DFT results

We ran OFR2 on BaSrScTiO6 (F-43m) (remark: doubtful: the cell and its end members may not have kept one structure) and found that its Ba2ScTiO6–Sr2ScTiO6 mixing energy (Fm-3m endmembers as reference) is 4.612 meV atom⁻¹.